Calculations on tetragonal La2Hf2O5Se2 (101) (I4/mmm, tetragonal) (4.0 Å thin film) with r2SCAN yield a VBM depth below vacuum of 5.17 eV.

With PBEsol, we obtain for a (11-20)-cut slab of SrCuAs (~8 Å thick, indexed on the ordered crystal's axes, outermost As replaced by P) a VBM depth below vacuum of 3.19 eV.

With HSE06, we obtain for the (100) surface of YVO3 (Pnma) (11.2 Å film) a VBM depth below vacuum of 4.83 eV.

Calculations on trigonal RbTlZn2Sb2 (11-20) (P-3m1, trigonal) (4.5 Å thin film) with LDA yield a VBM depth below vacuum of 4.10 eV.

Calculations on the (11-20) surface of InAl3P2Sb2 (R3m) (8.4 Å film) with PBEsol+D3 yield a VBM depth below vacuum of 5.03 eV.

Calculations on a (11-20)-cut slab of KZnP (~8 Å thick) with N12 yield a VBM depth below vacuum of 3.59 eV.

With HSE06, we obtain for rhombohedral SrNiH6 (11-20) (R-3m, rhombohedral) (4.7 Å thin film) a VBM depth below vacuum of 6.46 eV.

With SOGGA, we obtain for orthorhombic MgGaNO (100) (Pca21, orthorhombic) (14.0 Å thin film) a VBM depth below vacuum of 4.94 eV.